DFT results

CHCHC(O)CHC* + O* -> CCHC(O)CHC* + OH* on Ru (0001); RPBE//rev-vdW-DF2; barrier height from the separately adsorbed reactants: 1.48 eV
a-InGaZnO4 cooled at a rate of 3 × 10¹² K/s, Ga atom (bonded to 4 O; 2.14 Å from the defect) at an O vacancy (charge 0; the missing O was bonded to 1 In, 1 Ga and 1 Zn; nearest metals In at 1.7 Å, Zn at 2.0 Å, Ga at 2.1 Å, Zn at 2.8 Å and Ga at 3.1 Å); r2SCAN meta-GGA (remark: such values missed their lab check; a learned potential made the glass; it may ionize in a larger cell); ⁷¹Ga quadrupolar coupling constant C_Q: -16.3 MHz; η (EFG): 0.69